Calculated properties

According to DFT-r2SCAN, CuScSnS₃ in #63 has a formation enthalpy of -1.10 eV/atom.

At the DFT-r2SCAN level, Mn₂Pd₃Cu in #47 shows a formation enthalpy of -0.43 eV/atom.

At the DFT-r2SCAN level, Fe₅CoPt₄ in #47 shows a formation enthalpy of -0.27 eV/atom.

According to DFT-r2SCAN, SrLaAgS₃ in #62 has a formation enthalpy of -1.89 eV/atom.

At the DFT-r2SCAN level, V3MoMn2 in P4/mmm shows a formation enthalpy of -0.17 eV/atom.

At the DFT-r2SCAN level, Ti₅CrRu₄ in #123 shows a formation enthalpy of -0.66 eV/atom.

According to r2SCAN+U+rVV10, CsTlCuCl₆ in #5 has a formation enthalpy of -1.14 eV/atom.

According to DFT-r2SCAN, Cs2Sb2OF10 in P2/c has a formation enthalpy of -2.71 eV/atom.

According to DFT-r2SCAN, Sr₄Bi₃F₁₇ in #1 has a formation enthalpy of -3.44 eV/atom.

At the DFT-r2SCAN level, Ta₂Rh₃ in #43 shows a formation enthalpy of -0.52 eV/atom.

According to DFT-r2SCAN, Fe4Pd7Pt in P-1 has a formation enthalpy of -0.13 eV/atom.

At the DFT-r2SCAN level, V5Ru2 in C2/m shows a formation enthalpy of -0.36 eV/atom.